{"formula": "Cl⁺ fragment ion production via e⁻ + RuCl(CO) → Ru(CO) + Cl⁺ + 2e⁻ in the gas phase", "xc": "ωB97M-V//ωB97X-D3(BJ)", "remark": "not checked against measurements; a ground state's spin is unsure", "0 K thermochemical threshold energy [eV]": 16.56}
{"formula": "the gas-phase dissociative ionization e⁻ + AlCl2(OMe) → AlCl(OMe) + Cl⁺ + 2 e⁻", "xc": "CCSD(T)//ωB97X-D3(BJ)", "remark": "not checked against measurements", "0 K thermochemical threshold energy [eV]": 17.94}
{"formula": "gas-phase dissociative electron attachment e⁻ + Se(OMe) → Se⁻ + OCH3", "xc": "r2SCAN-D4//ωB97X-D3(BJ)", "remark": "not checked against measurements", "0 K thermochemical threshold energy [eV]": 0.27}
{"formula": "gas-phase dissociative electron attachment e⁻ + GeH2(tBu) → GeH2 + tBu⁻", "xc": "B2GP-PLYP-D3(BJ)//ωB97X-D3(BJ)", "remark": "not checked against measurements", "0 K thermochemical threshold energy [eV]": 2.01}
{"formula": "the gas-phase dissociative electron attachment e⁻ + WH2F4 → WH2F3⁻ + F", "xc": "CCSD(T)//ωB97X-D3(BJ)", "remark": "not checked against measurements; a ground state's spin is unsure", "0 K thermochemical threshold energy [eV]": 2.55}
{"formula": "the gas-phase dissociative electron attachment e⁻ + LaCl2Br → LaCl2 + Br⁻", "xc": "ωB97M-V//ωB97X-D3(BJ)", "remark": "not checked against measurements", "0 K thermochemical threshold energy [eV]": 1.45}
{"formula": "gas-phase dissociative ionization e⁻ + SnH2Me2 → SnH2Me + CH3⁺ + 2 e⁻", "xc": "CCSD(T)//ωB97X-D3(BJ)", "remark": "not checked against measurements", "0 K thermochemical threshold energy [eV]": 12.77}
{"formula": "gas-phase dissociative electron attachment e⁻ + FeCpCl(CO) → FeCp(CO) + Cl⁻", "xc": "PBE0-D3(BJ)//ωB97X-D3(BJ)", "remark": "not checked against measurements; a ground state's spin is unsure", "0 K thermochemical threshold energy [eV]": -0.26}
{"formula": "GeF2Cl + Cl⁻ channel of DEA to gaseous GeF2Cl2", "xc": "B2GP-PLYP-D3(BJ)//ωB97X-D3(BJ)", "remark": "not checked against measurements", "0 K thermochemical threshold energy [eV]": 0.40}
{"formula": "gas-phase dissociative ionization e⁻ + MoO2(acac) → MoO(acac) + O⁺ + 2 e⁻", "case": "acac: acetylacetonato", "xc": "ωB97M-V//ωB97X-D3(BJ)", "remark": "not checked against measurements; a ground state's spin is unsure", "0 K thermochemical threshold energy [eV]": 20.16}
{"formula": "the gas-phase ion-pair formation e⁻ + ZrI3 → ZrI2⁺ + I⁻ + e⁻", "xc": "B2GP-PLYP-D3(BJ)//ωB97X-D3(BJ)", "remark": "not checked against measurements", "0 K thermochemical threshold energy [eV]": 7.88}
{"formula": "electron-induced heterolytic cleavage TeOCl → TeCl⁺ + O⁻ in the gas phase", "xc": "CCSD(T)//ωB97X-D3(BJ)", "remark": "not checked against measurements", "0 K thermochemical threshold energy [eV]": 11.09}
{"formula": "gas-phase dissociative ionization e⁻ + SiCl2(OtBu) → SiCl2 + OtBu⁺ (rearranged) + 2 e⁻", "xc": "B2GP-PLYP-D3(BJ)//ωB97X-D3(BJ)", "remark": "not checked against measurements", "0 K thermochemical threshold energy [eV]": 9.04}
{"formula": "electron-induced heterolytic cleavage WBr2 → WBr⁺ + Br⁻ in the gas phase", "xc": "PBE0-D3(BJ)//ωB97X-D3(BJ)", "remark": "not checked against measurements", "0 K thermochemical threshold energy [eV]": 8.46}
{"formula": "gas-phase ion-pair formation e⁻ + SiMe2Cl → SiMeCl⁺ + CH3⁻ + e⁻", "xc": "r2SCAN-D4//ωB97X-D3(BJ)", "remark": "not checked against measurements", "0 K thermochemical threshold energy [eV]": 10.93}
{"formula": "gas-phase dissociative ionization e⁻ + IrCp(PMe3) → Ir(PMe3)⁺ + Cp + 2 e⁻", "xc": "r2SCAN-D4//ωB97X-D3(BJ)", "remark": "not checked against measurements", "0 K thermochemical threshold energy [eV]": 9.80}
{"formula": "gas-phase dissociative ionization e⁻ + AsMe2(NCO) → AsMe(NCO) + CH3⁺ + 2 e⁻", "xc": "r2SCAN-D4//ωB97X-D3(BJ)", "remark": "not checked against measurements", "0 K thermochemical threshold energy [eV]": 12.62}
{"formula": "SiCl3 + Br⁻ channel of DEA to gaseous SiCl3Br", "xc": "CCSD(T)//ωB97X-D3(BJ)", "remark": "not checked against measurements", "0 K thermochemical threshold energy [eV]": 0.65}
{"formula": "F⁺ fragment ion production via e⁻ + SiF2(NH3) → SiF(NH3) + F⁺ + 2e⁻ in the gas phase", "xc": "CCSD(T)//ωB97X-D3(BJ)", "remark": "not checked against measurements", "0 K thermochemical threshold energy [eV]": 23.84}
{"formula": "the gas-phase dissociative electron attachment e⁻ + SiMe(NEt2) → Si(NEt2) + CH3⁻", "xc": "ωB97M-V//ωB97X-D3(BJ)", "remark": "not checked against measurements", "0 K thermochemical threshold energy [eV]": 3.11}
{"formula": "gas-phase dissociative ionization e⁻ + i-C3F7OCH3 → CH3OC(CF3)2 + F⁺ + 2 e⁻", "case": "parent molecule: heptafluoroisopropyl methyl ether", "xc": "B2GP-PLYP-D3(BJ)//ωB97X-D3(BJ)", "remark": "this method's mean absolute error is over its lab check's limit", "0 K thermochemical threshold energy [eV]": 22.00}
{"formula": "gas-phase dissociative electron attachment e⁻ + BCl3(NCMe) → BCl2(NCMe)⁻ + Cl", "case": "NCMe: acetonitrile", "xc": "CCSD(T)//ωB97X-D3(BJ)", "remark": "not checked against measurements", "0 K thermochemical threshold energy [eV]": 2.12}
{"formula": "Co(CO)2 + Cl⁻ channel of DEA to gaseous CoCl(CO)2", "xc": "PBE0-D3(BJ)//ωB97X-D3(BJ)", "remark": "not checked against measurements; the double hybrid and the other functionals disagree", "0 K thermochemical threshold energy [eV]": 0.39}
{"formula": "gas-phase dissociative electron attachment e⁻ + SH(NEt2) → S(NEt2) + H⁻", "xc": "ωB97M-V//ωB97X-D3(BJ)", "remark": "not checked against measurements", "0 K thermochemical threshold energy [eV]": 2.13}
{"formula": "electron-induced heterolytic cleavage PH2Cl → PH2⁺ + Cl⁻ in the gas phase", "xc": "PBE0-D3(BJ)//ωB97X-D3(BJ)", "remark": "not checked against measurements", "0 K thermochemical threshold energy [eV]": 9.78}
{"formula": "gas-phase dissociative electron attachment e⁻ + APTES → CH3CH2OSi(O)(OCH2CH3)CH2CH2CH2NH2⁻ + C2H5", "case": "parent molecule: (3-aminopropyl)triethoxysilane", "xc": "ωB97M-V//ωB97X-D3(BJ)", "remark": "not checked against measurements", "0 K thermochemical threshold energy [eV]": 0.45}
{"formula": "gas-phase negative ion formation via e⁻ + CuF(OH) → Cu(OH)⁻ + F", "xc": "r2SCAN-D4//ωB97X-D3(BJ)", "remark": "not checked against measurements; the double hybrid and the other functionals disagree", "0 K thermochemical threshold energy [eV]": 3.18}
{"formula": "electron-impact cracking of SeHI gas to SeH⁺ + I + 2e⁻", "xc": "r2SCAN-D4//ωB97X-D3(BJ)", "remark": "not checked against measurements", "0 K thermochemical threshold energy [eV]": 11.56}
{"formula": "the gas-phase ion-pair formation e⁻ + Ir(hfac)(cod) → Ir(cod)⁺ + hfac⁻ + e⁻", "case": "cod: 1,5-cyclooctadiene, hfac: hexafluoroacetylacetonato", "xc": "B2GP-PLYP-D3(BJ)//ωB97X-D3(BJ)", "remark": "not checked against measurements", "0 K thermochemical threshold energy [eV]": 7.33}
{"formula": "electron-impact cracking of SiHF2 gas to SiF2⁺ + H + 2e⁻", "xc": "CCSD(T)//ωB97X-D3(BJ)", "remark": "not checked against measurements", "0 K thermochemical threshold energy [eV]": 12.50}
{"formula": "gas-phase dissociative ionization e⁻ + GeH2(NCMe) → GeH2 + MeCN⁺ + 2 e⁻", "case": "NCMe: acetonitrile", "xc": "CCSD(T)//ωB97X-D3(BJ)", "remark": "not checked against measurements", "0 K thermochemical threshold energy [eV]": 12.77}
{"formula": "gas-phase ion-pair formation e⁻ + AlF3(NCMe) → AlF3⁻ + MeCN⁺ + e⁻", "case": "NCMe: acetonitrile", "xc": "r2SCAN-D4//ωB97X-D3(BJ)", "remark": "not checked against measurements", "0 K thermochemical threshold energy [eV]": 12.01}